DFT results

| crystal | case | method | remark | result |
|---|---|---|---|---|
| H-terminated Si(001)-(2×1) under +3.0% biaxial strain | reaction H* + H* → H2(g) (recombinative desorption) with one atom from each of two neighbouring top atoms that aren't dimerised (SiH-H and SiH-H), periodic surface cell, 2.51 nm² | RPBE//r2SCAN+rVV10 | r2SCAN+rVV10 missed its lab check on barriers; a lower path may exist | ΔE‡ 2.59 eV; reverse barrier from the adsorbed products 2.60 eV |
| Si(001)-(2×1):Cl | reaction AsH3(g) + Cl* → AsH2* + HCl(g) (exchange with a surface group; the two bonds swap partners) at a surface Ge atom next to Si, slab area 2.36 nm² per cell | RPBE//r2SCAN+rVV10 | not checked against measurements | transition-state energy above the adsorbed reactants 1.57 eV; transition-state energy relative to the separated reactants 1.65 eV; reverse barrier from the adsorbed products 0.56 eV |
| amorphous SiO2 with an areal OH density of 4.1 groups/nm² | reaction O-H* + SiHMe(OEt)2 → O-SiHMe(OEt)* + EtOH (first ligand exchange), periodic surface cell, 1.45 nm² | HSE06-D3(BJ)//r2SCAN+rVV10 | r2SCAN+rVV10 missed its lab check on barriers; one patch of a glass that a learned potential made | transition-state energy relative to the adsorbed state 1.30 eV; transition-state energy relative to the separated reactants -0.08 eV; reverse barrier from the adsorbed products 1.27 eV |
| β-Si3N4(10-10) surface with 4.5 NH2/nm² and 4.5 NH/nm² | reaction NH2* + HCOOH → O2CH* + NH3 (surface group's replacement), periodic surface cell, 1.32 nm² | ωB97M-V//r2SCAN+rVV10 | not checked against measurements; a barrierless path may exist | transition-state energy relative to the adsorbed state 0.92 eV; transition-state energy relative to the separated reactants 0.11 eV; reverse barrier from the adsorbed products 1.06 eV |
| a-HfO2 slab with 6.7 surface OH per nm² | reaction benzaldehyde → benzaldehyde* (bound by its C and its O), simulation cell cross-section 1.19 nm² | r2SCAN+rVV10 | this method missed its lab check on barriers; one patch of a glass that a learned potential made | ΔE‡ (from the adsorbed state) 0.58 eV; transition-state energy relative to the separated reactants -0.83 eV |
| bilayer-stepped 4H-SiC(0001), otherwise H-saturated | reaction SiH2Cl* + H* → SiH2* + HCl(g) (elimination from an adsorbed fragment; the group's Cl leaves with the other site's H, and its Si atom bonds to that site) at an atom of a step's edge and a top atom bonded to it (C-SiH2Cl and Si-H), periodic surface cell, 2.62 nm² | HSE06-D3(BJ)//r2SCAN+rVV10 | not checked against measurements | energy barrier measured from the start of the path 2.88 eV; reverse barrier from the adsorbed products 0.38 eV |